First-principles data

At the r2SCAN+rVV10 level, Cd3SnS4 (cadmium tin sulfide) (#123) shows an electronic density of states near the Fermi level (within about 0.4 eV) of 0.100 states/eV per atom.